Simulation summary

| Formula | Symmetry | System | Method | Remark | Ordinary weak-field Hall coefficient at 295 K (negative if electron-like) (field along a) [×10⁻¹⁰ m³/C] | Ordinary weak-field Hall coefficient at 295 K (negative if electron-like) (field along c) [×10⁻¹⁰ m³/C] | Ordinary weak-field Hall coefficient at 295 K (negative if electron-like) (averaged over directions) [×10⁻¹⁰ m³/C] |
|---|---|---|---|---|---|---|---|
| Zr2SbP | P63/mmc | r2SCAN structure | LAK + Boltzmann transport with a constant relaxation time | the same calculation in r2SCAN missed its lab check on Hall coefficients for a constant mean free path | -9.39 | -6.40 | -8.39 |